Compound  System  Theory  Remark  Initial-state ΔBE(In 1s) vs. the In mean in the defect-free film [eV]  Initial-state ΔBE(In 1s) vs. the same atom without the defect [eV]
InGaZnO4 (amorphous, quench rate = 270 K/ps)  In atom (bonded to 5 O; 3.23 Å from the defect) at an O vacancy holding two H (charge 0; as two H on metals; the missing O was bonded to 2 In and 2 Ga; nearest metals Ga at 1.8 Å, In at 2.1 Å, Ga at 2.4 Å, In at 2.5 Å and In at 3.6 Å)  r2SCAN  not checked against measurements; a learned potential made the glass; with the core hole its sign may differ  0.46  -0.05